CdS (F-43m) (in tension along [110], other stresses relaxed) was studied in DFT (r2SCAN), where its Cd-S bond length (most elongated bond of this type) under a tensile strain of 12.5% equals 2.609 Å, its Cd-S bond length (most elongated bond of this type) under a tensile strain of 15% equals 2.626 Å, its Cd-S bond length (most elongated bond of this type) under a tensile strain of 17.5% equals 2.639 Å, its Cd-S bond length (most elongated bond of this type) under a tensile strain of 20% equals 2.652 Å and its Cd-S bond length (most elongated bond of this type) under a tensile strain of 22.5% equals 2.656 Å.